Computed values

compound & space group & system & method & remark & result \\
\hline
wurtzite gallium nitride & P6$_{3}$mc, #186 & P$_\text{N}$-F$_\text{i}$ associate, spin-polarized, total moment 0 μB at charge state +1 and 1 μB at charge state 0 & r2SCAN & one charge is never the lowest (negative U); from an extrapolated curve; such values missed their lab check & Franck–Condon energy E$_{FC}$ in final charge state 0, from the ground-state geometry of initial charge state +1 2.12 eV \\
low quartz (silica) & - & Zr$_\text{Si}$-Zr$_\text{Si}$ associate, spin-polarized, total moment 0 μB at charge state 0 and 1 μB at charge state -1, not the lowest-energy structure but a metastable one at charge state -1 & r2SCAN & the same atoms are lower as another defect; the pair isn't bound at some charges; from an extrapolated curve; such values missed their lab check & Franck–Condon energy E$_{FC}$ in final charge state -1, from the ground-state geometry of initial charge state 0 0.98 eV \\
beta-silicon nitride & - & H$_\text{i}$-H$_\text{i}$ associate, spin-polarized, total moment 0 μB at charge state +2 and 1 μB at charge state +1 & DD-r2SCAN & one charge is never the lowest (negative U); the pair isn't bound at some charges; such values missed their lab check & Franck–Condon energy E$_{FC}$ in final charge state +2, from the ground-state geometry of initial charge state +1 4.55 eV \\
h-boron nitride & P6$_{3}$/mmc, #194 & N$_\text{B}$, spin-polarized, total moment 0 μB at charge state +2 and 1 μB at charge state +1 & r2SCAN & one charge would lose its carrier to a band; such values missed their lab check & Franck–Condon energy E$_{FC}$ in final charge state +2, from the ground-state geometry of initial charge state +1 0.37 eV; Huang–Rhys factor S for relaxation in charge state +2 from the geometry of charge state +1 2.9; effective mode energy in charge state +2, one-dimensional +2/+1 configuration coordinate 111 meV; Franck–Condon energy E$_{FC}$ in final charge state +1, from the ground-state geometry of initial charge state +2 0.42 eV; Huang–Rhys factor S for relaxation in charge state +1 from the geometry of charge state +2 3.2; effective mode energy in charge state +1, one-dimensional +2/+1 configuration coordinate 118 meV \\
4H-silicon carbide & - & As$_\text{Si}$-P$_\text{C}$ associate, hexagonal C site plus cubic (k) Si site, M(q = +1) = 1 μ_B, M(q = 0) = 0 μ_B & DD-r2SCAN & one charge is never the lowest (negative U); the same atoms are lower as another defect; such values missed their lab check & Franck–Condon energy E$_{FC}$ in final charge state +1, from the ground-state geometry of initial charge state 0 0.72 eV; Huang–Rhys factor S for relaxation in charge state +1 from the geometry of charge state 0 20; effective mode energy in charge state +1, one-dimensional +1/0 configuration coordinate 33 meV; Franck–Condon energy E$_{FC}$ in final charge state 0, from the ground-state geometry of initial charge state +1 0.60 eV; Huang–Rhys factor S for relaxation in charge state 0 from the geometry of charge state +1 16; effective mode energy in charge state 0, one-dimensional +1/0 configuration coordinate 34 meV \\
α-Al2O3 & R-3c & Te on O's site, net spin 1 μB at charge +1 and 0 μB at charge 0 & HISS & such values missed their lab check & Franck–Condon energy E$_{FC}$ in final charge state +1, from the ground-state geometry of initial charge state 0 1.39 eV; Huang–Rhys factor S for relaxation in charge state +1 from the geometry of charge state 0 33; effective mode energy in charge state +1, one-dimensional +1/0 configuration coordinate 35 meV; Franck–Condon energy E$_{FC}$ in final charge state 0, from the ground-state geometry of initial charge state +1 1.50 eV; Huang–Rhys factor S for relaxation in charge state 0 from the geometry of charge state +1 37; effective mode energy in charge state 0, one-dimensional +1/0 configuration coordinate 33 meV \\
ferroelectric orthorhombic hafnium oxide & - & C$_\text{O}$, oxygen site having 4 hafnium neighbours, mean distance 2.18 Å, excess of spin-up over spin-down worth 0 μB at charge +4 and 1 μB at charge +3, charge +4 relaxed to a metastable form & HSE06 & it has rearranged away from the named sites; such values missed their lab check & Franck–Condon energy E$_{FC}$ in final charge state +4, from the ground-state geometry of initial charge state +3 1.50 eV; Huang–Rhys factor S for relaxation in charge state +4 from the geometry of charge state +3 48; effective mode energy in charge state +4, one-dimensional +4/+3 configuration coordinate 27 meV; Franck–Condon energy E$_{FC}$ in final charge state +3, from the ground-state geometry of initial charge state +4 1.53 eV; Huang–Rhys factor S for relaxation in charge state +3 from the geometry of charge state +4 42; effective mode energy in charge state +3, one-dimensional +4/+3 configuration coordinate 32 meV \\
MgO & Fm-3m & B on Mg's site, net spin 1 μB at charge 0 and 0 μB at charge -1 & HISS & a lower electronic state was found; such values missed their lab check & Franck–Condon energy E$_{FC}$ in final charge state 0, from the ground-state geometry of initial charge state -1 3.11 eV; Franck–Condon energy E$_{FC}$ in final charge state -1, from the ground-state geometry of initial charge state 0 2.05 eV \\
bixbyite In2O3 & Ia-3 & Mg on In's site next to a vacancy of In, on the In site with 6 O neighbours at a mean 2.18 Å and the In site with 6 O neighbours at a mean 2.19 Å, net spin 4 μB at charge +2 and 3 μB at charge +1 & r2SCAN & the same atoms are lower as another defect; one charge would lose its carrier to a band; from an extrapolated curve; such values missed their lab check & Franck–Condon energy E$_{FC}$ in final charge state +2, from the ground-state geometry of initial charge state +1 0.33 eV; Huang–Rhys factor S for relaxation in charge state +2 from the geometry of charge state +1 9.5 \\
anatase titanium dioxide & I4$_{1}$/amd, #141 & Cr$_\text{Ti}$, spin-polarized, total moment 2 μB at charge state 0 and 3 μB at charge state -1 & r2SCAN & such values missed their lab check & Franck–Condon energy E$_{FC}$ in final charge state 0, from the ground-state geometry of initial charge state -1 0.86 eV; Huang–Rhys factor S for relaxation in charge state 0 from the geometry of charge state -1 15; effective mode energy in charge state 0, one-dimensional 0/-1 configuration coordinate 48 meV; Franck–Condon energy E$_{FC}$ in final charge state -1, from the ground-state geometry of initial charge state 0 0.95 eV; Huang–Rhys factor S for relaxation in charge state -1 from the geometry of charge state 0 18; effective mode energy in charge state -1, one-dimensional 0/-1 configuration coordinate 47 meV \\
diamond cubic Si & Fd-3m & B on Si's site next to Pt on Si's site, net spin 0 μB at charge +1 and 1 μB at charge 0 & HISS & such values missed their lab check & Franck–Condon energy E$_{FC}$ in final charge state +1, from the ground-state geometry of initial charge state 0 0.09 eV; Huang–Rhys factor S for relaxation in charge state +1 from the geometry of charge state 0 4.5; effective mode energy in charge state +1, one-dimensional +1/0 configuration coordinate 21 meV; Franck–Condon energy E$_{FC}$ in final charge state 0, from the ground-state geometry of initial charge state +1 0.10 eV; Huang–Rhys factor S for relaxation in charge state 0 from the geometry of charge state +1 4.8; effective mode energy in charge state 0, one-dimensional +1/0 configuration coordinate 22 meV \\
cubic gallium arsenide & - & Nb$_\text{Ga}$, spin-polarized, total moment 1 μB at charge state +1 and 2 μB at charge state 0 & r2SCAN & such values missed their lab check & Franck–Condon energy E$_{FC}$ in final charge state +1, from the ground-state geometry of initial charge state 0 0.09 eV; Huang–Rhys factor S for relaxation in charge state +1 from the geometry of charge state 0 4.2; effective mode energy in charge state +1, one-dimensional +1/0 configuration coordinate 20 meV; Franck–Condon energy E$_{FC}$ in final charge state 0, from the ground-state geometry of initial charge state +1 0.09 eV; Huang–Rhys factor S for relaxation in charge state 0 from the geometry of charge state +1 4.2; effective mode energy in charge state 0, one-dimensional +1/0 configuration coordinate 21 meV \\